Calculated properties

Crystal; Case; Functional; Remark; Result
hydroxylated α-Al2O3(0001), with 15.3 bridging OH per nm²; "surface O atom (bonded to 2 Al, and to Ga of the adsorbate; accepting an H bond from O; level with the adsorbate-free surface's top heavy atom) beside the adsorbed product of the step O-H* + GaEt3 → O-GaEt2* + C2H6, coverage 0.73 per nm²"; r²SCAN ΔSCF on r²SCAN+rVV10 geometries; "its lab check passed, but had no case like this; the product may have lower forms"; "O 1s binding energy (referenced to the vacuum level of the adsorbate-free surface, calibrated to one measured line) 533.62 eV; O 1s binding energy shift relative to the substrate peak -0.62 eV; initial-state part of BE(O 1s) − BE(substrate O 1s) -0.65 eV; O 1s XPS shift due to final-state effects, measured from the substrate's own peak 0.03 eV"
amorphous SiO2 surface with Si-CH3 species at an areal density of 4.1 nm⁻²; "O atom (in a molecule with no bond to the surface; bonded to H and P; donating an H bond to O; one of 2 alike) of intact adsorbed BuPO3H2, surface concentration Γ = 0.69 nm⁻²"; PBEsol ΔSCF on r²SCAN+rVV10 geometries; "its lab check passed, but had no case like this; one small patch, and a learned potential made the glass"; "O 1s binding energy (referenced to the vacuum level of the adsorbate-free surface, calibrated to one measured line) 537.74 eV; O 1s binding energy shift relative to the substrate peak 0.43 eV"
amorphous HfO2 with 6.7 OH per nm²; "surface O atom (bonded to 3 Hf; 3.9 Å below the adsorbate-free surface's top heavy atom) beside intact adsorbed Hf(NMe2)4, coverage 0.84 per nm²"; r²SCAN ΔSCF on r²SCAN+rVV10 geometries; "its lab check passed, but had no case like this; one small patch, and a learned potential made the glass; at best metastable, as a reacted form is lower; a bond of the surface opens"; "O 1s binding energy (referenced to the vacuum level of the adsorbate-free surface, calibrated to one measured line) 534.26 eV; O 1s binding energy shift relative to the substrate peak -0.09 eV; initial-state part of BE(O 1s) − BE(substrate O 1s) -0.14 eV; O 1s XPS shift due to final-state effects, measured from the substrate's own peak 0.05 eV"
bare amorphous InGaZnO4; "surface O atom (bonded to 2 Ga, and to Al of the adsorbate; 0.4 Å below the adsorbate-free surface's top heavy atom) beside intact adsorbed AlMe2Cl, coverage 0.86 per nm²"; r²SCAN ΔSCF on r²SCAN+rVV10 geometries; "its lab check passed, but had no case like this; one small patch, and a learned potential made the glass; at best metastable, as a reacted form is lower"; "O 1s binding energy (referenced to the vacuum level of the adsorbate-free surface, calibrated to one measured line) 537.33 eV; O 1s binding energy shift relative to the substrate peak 1.29 eV; initial-state part of BE(O 1s) − BE(substrate O 1s) 0.79 eV; O 1s XPS shift due to final-state effects, measured from the substrate's own peak 0.50 eV"
clean (001) face of TiSi2 in the C54 structure; "O atom (bonded to Ru, and to Si and Ti of the surface; one of 2 alike) of intact adsorbed RuO4, surface concentration Γ = 0.64 nm⁻²"; r²SCAN ΔSCF on r²SCAN+rVV10 geometries; "its lab check passed, but had no case like this; the thin slab distorts; the surface is metastable, as it has a lower form; partly dissociated, with a bond stretched by over 18%; at best metastable, as a reacted form is lower; a bond of the surface opens"; O 1s core-level binding energy relative to EF (calibrated against one experimental peak) 530.28 eV
monoclinic HfO2(010) between Pt(111) electrodes; "O atom (bonded to 2 Hf at 2.00 to 2.06 Å and 1 Pt at 2.07 Å; 2.0 Å into the monoclinic HfO2(010) from the electrode's outer plane) in a stack"; r²SCAN ΔSCF; "atoms' shifts narrowly missed their lab check; one small model of the interface; the oxide's binding energies are probably too high"; O 1s core-level binding energy referenced to EF and calibrated against one experimental peak 529.81 eV
clean wurtzite ZnO(10-10); "O atom (in ClMoO2; bonded to Mo) of the adsorbed product of the step MoO2Cl2 → MoO2Cl* + Cl*, surface concentration Γ = 0.75 nm⁻²"; r²SCAN ΔSCF on r²SCAN+rVV10 geometries; "its lab check passed, but had no case like this; the product may have lower forms; less sure, as electrons probably drifted into a level that the hole pulls down"; "O 1s binding energy (referenced to the vacuum level of the adsorbate-free surface, calibrated to one measured line) 536.46 eV; O 1s binding energy shift relative to the substrate peak 0.99 eV; O 1s XPS shift due to final-state effects, measured from the substrate's own peak -0.26 eV"
pristine (-111) facet of m-ZrO2; "surface O atom (bonded to H and 2 Zr; 0.1 Å above the adsorbate-free surface's top heavy atom) beside reacted acetic acid (split into C2H3O2 (on Zr) and H (on O)), surface concentration Γ = 0.75 nm⁻²"; r²SCAN ΔSCF on r²SCAN+rVV10 geometries; "its lab check passed, but had no case like this; other products may be lower"; "O 1s binding energy (referenced to the vacuum level of the adsorbate-free surface, calibrated to one measured line) 536.60 eV; O 1s binding energy shift relative to the substrate peak 1.45 eV; initial-state part of BE(O 1s) − BE(substrate O 1s) 0.20 eV; O 1s XPS shift due to final-state effects, measured from the substrate's own peak 1.25 eV"
p(2×2)-O/Ir(111) (0.25 ML, fcc hollow); O atom (bonded to N) of intact adsorbed N2O, surface concentration Γ = 0.98 nm⁻²; r²SCAN ΔSCF on r²SCAN+rVV10 geometries; at best metastable, as a reacted form is lower; O 1s core-level binding energy relative to EF (calibrated against one experimental peak) 533.41 eV
clean (100) surface of MgO; "O atom (bonded to C; O-C 1.14 Å; one of 2 alike) of intact adsorbed W(CO)6, surface concentration Γ = 0.71 nm⁻²"; PBEsol ΔSCF on r²SCAN+rVV10 geometries; its lab check passed, but had no case like this; "O 1s binding energy (referenced to the vacuum level of the adsorbate-free surface, calibrated to one measured line) 537.87 eV; O 1s binding energy shift relative to the substrate peak 3.83 eV"
hydroxylated hexagonal La2O3(0001) (10.0 OH/nm²); "surface O atom (bonded to H and 2 La, and to Hf of the adsorbate; level with the adsorbate-free surface's top heavy atom) beside the adsorbed product of the step O-H* + O-Hf(NEtMe)3* → (O)2Hf(NEtMe)2* + HNEtMe (earlier: Hf(NEtMe)4 binds at O-H and loses NEtMe as HNEtMe), surface concentration Γ = 0.83 nm⁻²"; PBEsol ΔSCF on r²SCAN+rVV10 geometries; "its lab check passed, but had no case like this; one of several forms of this termination; the surface is metastable, as it has a lower form; the product may have lower forms; a little less sure, as it converged slowly"; O 1s binding energy (referenced to the vacuum level of the adsorbate-free surface, calibrated to one measured line) 534.90 eV
Ru(0001) (clean surface); "O atom (bonded to S, and to Ru of the surface; one of 2 alike) of intact adsorbed MeSO3H, surface concentration Γ = 0.99 nm⁻²"; RPBE ΔSCF on r²SCAN+rVV10 geometries; "its lab check passed, but had no case like this; at best metastable, as a reacted form is lower"; O 1s core-level binding energy relative to EF (calibrated against one experimental peak) 532.69 eV
bare NiSi(010), in the setting Pnma, whose b is the shortest axis; O atom (bonded to N, and to Si of the surface) of intact adsorbed NO, coverage 0.89 per nm²; PBEsol ΔSCF on r²SCAN+rVV10 geometries; "its lab check passed, but had no case like this; the thin slab distorts; the surface is metastable, as it has a lower form; at best metastable, as a reacted form is lower"; O 1s core-level binding energy relative to EF (calibrated against one experimental peak) 531.26 eV
bare W(110); "O atom (in C5MoO5; bonded to C, and to W of the surface; one of 2 alike) of reacted Mo(CO)6 (split into C5MoO5 (on W) and CO (on W)), coverage 0.88 per nm²"; PBEsol ΔSCF on r²SCAN+rVV10 geometries; "its lab check passed, but had no case like this; other products may be lower"; O 1s core-level binding energy relative to EF (calibrated against one experimental peak) 530.81 eV
(2×1)-reconstructed Si(100) surface with each dimer atom capped by one H; "O atom (in H2O, which has no bond to the surface; bonded to 2 H; donating an H bond to O) of reacted H2O2 (split into O (on Si) and H2O (with no bond to the surface)), surface concentration Γ = 0.85 nm⁻²"; PBEsol ΔSCF on r²SCAN+rVV10 geometries; other products may be lower; O 1s binding energy (referenced to the vacuum level of the adsorbate-free surface, calibrated to one measured line) 537.62 eV
O-terminated TiN(111) (1 ML of O on the sites of the next N layer, with H on one third of the O atoms); "surface O atom (bonded to H and 3 Ti; donating an H bond to Br; level with the adsorbate-free surface's top heavy atom) beside reacted HBr (split into Br (with no bond to the surface) and H (on O)), surface concentration Γ = 1.08 nm⁻²"; r²SCAN ΔSCF on r²SCAN+rVV10 geometries; "its lab check passed, but had no case like this; an idealized termination; other products may be lower"; O 1s core-level binding energy relative to EF (calibrated against one experimental peak) 531.48 eV
(001)Si/HfO2 structure; mean line of the regular O atoms inside the amorphous HfO2 in a stack; HSE06 ΔSCF; one small model of the interface; O 1s core-level binding energy referenced to the Si VBM, calibrated against one measured line 529.99 eV
amorphous SiO2 between Mo(110) electrodes with 1.8 more O per nm²; "O atom (bonded to 2 Si at 1.64 to 1.70 Å with an angle of 102°; 3.6 Å from the defect's centre; 3.2 Å into the amorphous SiO2 from the electrode's outer plane) at Cl on O's site (2.0 Å into the amorphous SiO2 from the electrode's outer plane) in a stack"; LAK ΔSCF on r²SCAN geometries; "atoms' shifts narrowly missed their lab check; one small model of the interface; the stack has a lower, rebuilt form; includes a wider rearrangement of the stack; atoms move off their sites; the oxide's binding energies are probably too high"; O 1s core-level binding energy referenced to EF and calibrated against one experimental peak 530.91 eV